Simulation summary

Within r2SCAN, orthorhombic Rh$_{2}$Sn$_{3}$Pb in Fmm2, orthorhombic is found to have a density of states within about 0.2 eV of the Fermi level of 0.398 states/eV per atom, a shear modulus (Hill average) of 48.19 GPa, a Young's modulus (Hill average) of 126.5 GPa, a Poisson's ratio (Hill average) of 0.313, a longitudinal speed of sound in a polycrystal of 4.109 km/s and a transverse speed of sound in a polycrystal of 2.145 km/s.